Simulation summary

Mg2ZnS3 in Cc by r2SCAN shifted to the HSE06 gap → refractive index n (λ → ∞) 2.07, high-frequency dielectric constant 4.28, n at 589 nm 2.13, long-wavelength Δn 0.005, birefringence Δn at 589 nm 0.006, Abbe value 23
Ac$_{2}$F$_{2}$SSe in P$\bar{3}$m1 by r2SCAN shifted to the HSE06 gap → refractive index n (λ → ∞) 2.19, high-frequency dielectric constant 4.82, n at 589 nm 2.28, long-wavelength Δn 0.047, birefringence Δn at 589 nm 0.054, Abbe value 20
Br$_{6}$Cs$_{2}$IrTl in Fm$\bar{3}$m by r2SCAN+rVV10 shifted to the HSE06 gap → refractive index n (λ → ∞) 2.14, high-frequency dielectric constant 4.56, n at 589 nm 2.28, Abbe value 8.7, photon energy at which the direct absorption coefficient reaches 1 μm⁻¹ 2.86 eV, calculated onset energy in excess of the band gap E$_{g}$ 0.13 eV
SrGaO2Cl in C2/m by r2SCAN shifted to the HSE06 gap → refractive index n (λ → ∞) 1.74, high-frequency dielectric constant 3.04, n at 589 nm 1.77, long-wavelength Δn 0.039, birefringence Δn at 589 nm 0.041, Abbe value 47